Computed values

## stolzite (PbWO4), (001) slab, t_film = 8.9 Å
PBE0@PBE results
electron affinity (EA): 3.13 eV

## TaNbN2 (P-6m2)
PBEsol results
volume: 10.4 Å³/atom

## K2CaC2O6 (R-3m), substitutional Ba impurity at the K site, substituted fraction x = 1/8
PBE results
remark: doubtful
total spin magnetic moment of the cell: 0.250 μ_B
largest local spin magnetic moment μ_spin: 0.013 μ_B

## CdHgZnSe3 (P3m1), (11-20) surface, 6.4 Å film
PBEsol results
electron affinity (EA): 4.36 eV

## W2MoSi6 (I4/mmm)
PBEsol results
remark: without LO-TO splitting
ω_max(Γ): 448 cm⁻¹

## WMoS3Se (Cm)
PBE+D3(BJ) results
remark: doubtful
electron effective mass: 0.58 m₀

## NaH (I4/mmm), neutral native H interstitial, biaxially strained by +0.5% in the (001) plane, cell of 32 atoms
r²SCAN+rVV10 results
total spin magnetic moment of the cell: 1 μ_B
largest local spin magnetic moment μ_spin: 0.103 μ_B

## SnSiS2Se2 (Pm), two-dimensional crystal, 1 monolayer
PBE+D3(BJ) results
nearest-neighbor distance averaged over all atoms: 2.441 Å
distance between the outermost atomic planes: 2.970 Å
unit-cell parameter a: 3.554 Å
cell parameter along the b axis: 6.208 Å

## PbCdSSe (R3m)
rev-vdW-DF2 results
unit-cell parameter a: 4.020 Å
c: 21.23 Å

## CdZnSe2 (P3m1), substitutional P impurity at the Se site (next to 3 Cd and 1 Zn), substituted fraction x = 1/18
r2SCAN results
remark: doubtful: the moment doesn't fit the electron count, so bands are partly filled on this k-mesh
total spin magnetic moment of the cell: 0.505 μ_B
largest local spin magnetic moment μ_spin: 0.107 μ_B

## zinc-blende AlP(110) slab, t_film = 9.7 Å
LDA results
surface formation energy: 1.09 J/m^2

## TaSe2 (P63/mmc), sheet, 5 layers
PBE results
remark: doubtful: it includes the strain energy of another functional's geometry
cleaving energy: -0.09 J/m^2

## TaNbP4 (Cm), (010) surface, 6.6 Å film
PBE results
nearest-neighbor distance averaged over all atoms: 2.395 Å
film thickness (nucleus to nucleus): 5.015 Å
shortest nearest-neighbor distance: 2.187 Å

## L10 FePt(110) slab (P4/mmm), t_film = 9.5 Å
WC results
remark: doubtful
degree of spin polarisation around EF: -51.52 %

## Mo2S3Se (Pm), neutral Se-site vacancy, pure-element reservoirs, 36-atom supercell
PET-OMAD-S+D3(BJ) (machine-learned potential) results
formation enthalpy: 2.76 eV

## SnSiTe (P4/nmm), substitutional Se impurity at the Te site, substituted fraction x = 1/8
rVV10 results
DOS near EF (about ±0.4 eV): 0.464 states/eV per atom

## HfSe2 (P63/mmc), sheet, 1 layer
PBE+D3(BJ) results
electron affinity (EA): 5.46 eV

## beta-Ge3N4 (P63/m), C substituting for N (site 1 of 2), 1 in 16
HSE06@PBE results
calculated E_gap (HOMO-LUMO): 2.041 eV
total spin magnetic moment of the cell: 1 μ_B
largest local spin magnetic moment μ_spin: 0.245 μ_B

## Mg3MnNi2 (Fd-3m), substitutional Zn impurity at the Mn site, substituted fraction x = 1/4
PBEsol results
DOS near EF (about ±0.4 eV): 0.605 states/eV per atom
degree of spin polarisation around EF: -4.16 %
total spin magnetic moment of the cell: 10.03 μ_B
largest local spin magnetic moment μ_spin: 2.984 μ_B

## TiNbB2 (Amm2)
LDA results
DOS near EF (about ±0.2 eV): 0.412 states/eV per atom
mean magnitude of the group velocity on the Fermi surface: 4.290 10⁵ m/s

## MnPtSb (F-43m), neutral native Sb interstitial, supercell of 24 atoms
r2SCAN results
DOS near EF (about ±0.4 eV): 0.258 states/eV per atom
degree of spin polarisation around EF: 27.22 %
total spin magnetic moment of the cell: 35.08 μ_B
largest local spin magnetic moment μ_spin: 4.195 μ_B

## HfSn2SiO8 (C2)
HSE06 results
remark: doubtful: it includes the strain energy of another functional's geometry
energy of mixing ΔE_mix (reference states: HfSi3O8 and HfSn3O8, both in space group C2): 15.24 meV/atom

## Cd2Zn3S3Se2 (R3m)
Stillinger-Weber (force field) results
volume: 22.9 Å³/atom

## Ga2AlAsSb2, (010)-cut slab, film thickness ca. 9 Å, Miller indices {100} in the underlying tetragonal lattice, P substitution at the outermost As positions
PBE results
calculated minimum direct band gap: 0.657 eV